compound & case & method & remark & core-level Nb 3d binding-energy shift (relative to Nb on Ti's site at charge +1) [eV] & initial-state part of the Nb 3d shift (relative to Nb on Ti's site at charge +1) [eV] & final-state (screening) part of the Nb 3d shift (relative to Nb on Ti's site at charge +1) [eV] \\
\hline
antiferrodistortive SrTiO₃ & Al–Nb defect pair (Al_Ti–Nb_Ti), charge 0, atom: Nb with 6 O at 1.96 to 1.99 Å, part of the defect & r2SCAN ΔSCF & such values missed their lab check, which had only other elements & -0.01 & -0.02 & 0.01 \\